Calculated properties

When tetragonal BiOBr is calculated with rev-vdW-DF2, the calculated monolayer E_g,dir − E_g is 0.41 eV, the monolayer ionization potential is 7.46 eV, the vacuum potential step across an isolated monolayer is 0.00 eV, the calculated band gap shift of the free-standing single layer relative to the bulk is 0.29 eV and the net magnetic moment per unit area of a freestanding monolayer is 0 μB per nm².
When In2Mg2S5 (#164) is calculated with r2SCAN+rVV10, the mean atomic volume is 22.2 Å3/atom.
We ran r2SCAN+rVV10 on SrCs2ICl3 (#129) and found that its E_f is -2.42 eV/atom.
We ran PBE on Li2ZrP2 (P-3m1) and found that its mean atomic volume is 17.0 Å3/atom.